According to optB86b-vdW, Ba4O3 in #221 has a net spin moment of 0.00 μ_B/atom.
At the r2SCAN+rVV10 level, Sc5Bi2 in #63 (remark: the magnetic order is undecided) shows a net spin moment of 0.09 μ_B/atom.
According to r2SCAN, CaAuCd in #62 has a net spin moment of 0.00 μ_B/atom.
According to r2SCAN, ThCu3 in #63 has a net spin moment of 0.00 μ_B/atom.
According to r2SCAN, Ba3SeO6 in #12 has a net spin moment of 0.00 μ_B/atom.
At the r2SCAN+rVV10 level, ScTe5 in #63 shows a net spin moment of 0.00 μ_B/atom.
According to HSE06, TaBr4Cl in #2 has a net spin moment of 0.00 μ_B/atom.
At the r2SCAN+rVV10 level, CoAl6 in Cmcm shows a net spin moment of 0.00 μ_B/atom.
At the r2SCAN level, Y4Pd3Al16 in #123 shows a net spin moment of 0.00 μ_B/atom.
At the r2SCAN level, Mn2Co3Al in #65 shows a net spin moment of 1.35 μ_B/atom.
According to HSE06, Na4Ba3P4 in #71 has a net spin moment of 0.00 μ_B/atom.
According to r2SCAN+rVV10, In4BiAs3 in #215 has a net spin moment of 0.00 μ_B/atom.
According to r2SCAN, Ba2In2Sb3 in #12 has a net spin moment of 0.00 μ_B/atom.
According to r2SCAN+rVV10, Mg3In2Se6 in #146 has a net spin moment of 0.00 μ_B/atom.
According to r2SCAN+rVV10, SrBi2 in #63 has a net spin moment of 0.00 μ_B/atom.
At the r2SCAN+rVV10 level, Y3Mg2Zn9 in #71 shows a net spin moment of 0.00 μ_B/atom.
At the r2SCAN level, Tl4Nb2O7 in #164 shows a net spin moment of 0.00 μ_B/atom.
According to HSE06, ordered CdSe0.2S0.8 in #160 has a net spin moment of 0.00 μ_B/atom.
At the r2SCAN level, Ti7W8 in P42/mnm shows a net spin moment of 0.00 μ_B/atom.
At the r2SCAN level, CuHg2InS4 in #31 shows a net spin moment of 0.00 μ_B/atom.
According to PBEsol, corundum-type dirhodium trioxide has a net spin moment of 0.00 μ_B/atom.
At the HSE06+D3 level, ScSbS3 in #62 shows a net spin moment of 0.00 μ_B/atom.
According to PBEsol, TaNbCo in Fmmm has a net spin moment of 0.00 μ_B/atom.
According to r2SCAN, lanthanum scandium gallium garnet in #230 has a net spin moment of 0.00 μ_B/atom.